Computed values

| Compound | Symmetry | Method | Result |
|---|---|---|---|
| tetragonal BaRuZnP | P4/nmm | r²SCAN | per-atom electron population of the occupied P(3p) states 3.8; barycentre of the filled part of the P 3p band referenced to the Fermi energy -4.26 eV |
| monoclinic Fe2Ni8Ge | C2/m | r²SCAN | per-atom electron population of the occupied Ge(4p) states 3.3; barycentre of the filled part of the Ge 4p band referenced to the Fermi energy -4.90 eV |
| monoclinic Sr2Au6ZnSn | C2/m | r²SCAN | per-atom electron population of the occupied Au(5d) states 9.8; barycentre of the filled part of the Au 5d band referenced to the Fermi energy -4.63 eV; per-atom electron population of the occupied Zn(3d) states 10; barycentre of the filled part of the Zn 3d band referenced to the Fermi energy -7.58 eV; per-atom electron population of the occupied Sn(5s) states 1.7; barycentre of the filled part of the Sn 5s band referenced to the Fermi energy -7.54 eV |
| tetragonal Mg3MnTe4 | P-4m2 | r2SCAN+rVV10 | per-atom electron population of the occupied Mn(3d) states 5.4; VBM-referenced center of mass of the occupied Mn 3d partial DOS -2.50 eV; per-atom electron population of the occupied Te(5s) states 1.8; VBM-referenced center of mass of the occupied Te 5s partial DOS -10.08 eV; per-atom electron population of the occupied Te(5p) states 5.3; VBM-referenced center of mass of the occupied Te 5p partial DOS -1.61 eV |
| monoclinic Ge3MoF9 | Cc | r2SCAN+U | per-atom electron population of the occupied F(2p) states 5.6; VBM-referenced center of mass of the occupied F 2p partial DOS -4.49 eV |
| triclinic CsAg5Cl8 | P-1 | r2SCAN+rVV10 | per-atom electron population of the occupied Cs(5p) states 6.0; VBM-referenced center of mass of the occupied Cs 5p partial DOS -7.48 eV; per-atom electron population of the occupied Ag(4d) states 9.7; VBM-referenced center of mass of the occupied Ag 4d partial DOS -2.66 eV; per-atom electron population of the occupied Cl(3p) states 5.6; VBM-referenced center of mass of the occupied Cl 3p partial DOS -2.87 eV |
| orthorhombic KF·2H2O | Pmc21 | r2SCAN+rVV10 | per-atom electron population of the occupied K(3p) states 6.0; VBM-referenced center of mass of the occupied K 3p partial DOS -10.03 eV; per-atom electron population of the occupied O(2p) states 5.1; VBM-referenced center of mass of the occupied O 2p partial DOS -2.36 eV; per-atom electron population of the occupied H(1s) states 0.4; VBM-referenced center of mass of the occupied H 1s partial DOS -5.65 eV |
| TaNb3Ir4 | Pmma | r²SCAN | per-atom electron population of the occupied Ta(5d) states 3.9; barycentre of the filled part of the Ta 5d band referenced to the Fermi energy -2.82 eV; per-atom electron population of the occupied Nb(4d) states 4.2; barycentre of the filled part of the Nb 4d band referenced to the Fermi energy -2.76 eV; per-atom electron population of the occupied Ir(5d) states 7.9; barycentre of the filled part of the Ir 5d band referenced to the Fermi energy -3.31 eV |
| trigonal Sn4SbTe7 | P-3m1 | r2SCAN+rVV10 | per-atom electron population of the occupied Te(5s) states 1.8; barycentre of the filled part of the Te 5s band referenced to the Fermi energy -11.19 eV; per-atom electron population of the occupied Te(5p) states 4.2; barycentre of the filled part of the Te 5p band referenced to the Fermi energy -2.70 eV |
| orthorhombic NiGaBO4 | Cmcm | r2SCAN+U | per-atom electron population of the occupied B(2p) states 1.0; VBM-referenced center of mass of the occupied B 2p partial DOS -5.70 eV; per-atom electron population of the occupied O(2p) states 5.0; VBM-referenced center of mass of the occupied O 2p partial DOS -3.64 eV |
| triclinic C18H20MnN4O8 | P-1 | r2SCAN+rVV10 | per-atom electron population of the occupied C(2p) states 2.4; VBM-referenced center of mass of the occupied C 2p partial DOS -6.75 eV; per-atom electron population of the occupied O(2p) states 4.8; VBM-referenced center of mass of the occupied O 2p partial DOS -5.22 eV |
| cubic Pt6In2H | Fm-3m | r²SCAN | per-atom electron population of the occupied Pt(5d) states 9.0; barycentre of the filled part of the Pt 5d band referenced to the Fermi energy -3.14 eV; per-atom electron population of the occupied In(5s) states 1.2; barycentre of the filled part of the In 5s band referenced to the Fermi energy -6.30 eV; per-atom electron population of the occupied In(5p) states 2.0; barycentre of the filled part of the In 5p band referenced to the Fermi energy -4.65 eV |
| orthorhombic RbCuTiSe2S | Cmcm | r²SCAN | per-atom electron population of the occupied Rb(4p) states 6.0; barycentre of the filled part of the Rb 4p band referenced to the Fermi energy -11.69 eV; per-atom electron population of the occupied Cu(3d) states 9.6; barycentre of the filled part of the Cu 3d band referenced to the Fermi energy -2.87 eV; per-atom electron population of the occupied Ti(3d) states 2.6; barycentre of the filled part of the Ti 3d band referenced to the Fermi energy -3.18 eV |
| Th3P4-type Nd3Te4 | - | r2SCAN+rVV10 | per-atom electron population of the occupied Nd(5d) states 2.1; per-atom electron population of the occupied Te(5s) states 1.7; barycentre of the filled part of the Te 5s band referenced to the Fermi energy -12.40 eV; per-atom electron population of the occupied Te(5p) states 4.5; barycentre of the filled part of the Te 5p band referenced to the Fermi energy -4.04 eV |
| monoclinic Bi3OsO7 | P21 | r²SCAN | per-atom electron population of the occupied O(2p) states 5.0; VBM-referenced center of mass of the occupied O 2p partial DOS -4.09 eV |
| monoclinic Ca2Fe2P2N | C2/m | r²SCAN | per-atom electron population of the occupied Fe(3d) states 6.6; VBM-referenced center of mass of the occupied Fe 3d partial DOS -3.16 eV; per-atom electron population of the occupied P(3p) states 4.4; VBM-referenced center of mass of the occupied P 3p partial DOS -3.28 eV; per-atom electron population of the occupied N(2p) states 4.5; VBM-referenced center of mass of the occupied N 2p partial DOS -3.91 eV |